Calculated properties

Q: What does r2SCAN give for YPd₇Au₄ [P4/mmm, no. 123]?
A: The magnetic moment is 0.00 Bohr magnetons per atom.

Task: estimate the r2SCAN result for the (110) surface of metallic lithium [Fm-3m, no. 225].
Answer: E_surf 0.53 J/m^2

Q: What does r2SCAN0 give for Cs₂₄Pr₇YO₂₄ [Cm, no. 8] (remark: 4f moments left out)?
A: The magnetic moment is 0.00 Bohr magnetons per atom.

Q: What does r2SCAN give for the (100) surface of BaSm2O4 [Pnma]?
A: The E_surf is 0.92 J/m^2.

Q: What does r2SCAN+rVV10 give for La₅Te₇ [C2/m, no. 12]?
A: The magnetic moment is 0.00 Bohr magnetons per atom.

Task: estimate the r2SCAN result for the (210) surface of Al₄SnO₇ [Pmn2₁, no. 31].
Answer: ionisation energy 6.74 eV

Q: What does r2SCAN+rVV10 give for Lu₂MgTe₄ [P2/m, no. 10]?
A: The ΔHf is -1.36 eV atom⁻¹.

Q: What does HSE06 give for CaIr2O6 [P-31m] (remark: the magnetic order is undecided)?
A: The magnetic moment is 0.00 Bohr magnetons per atom.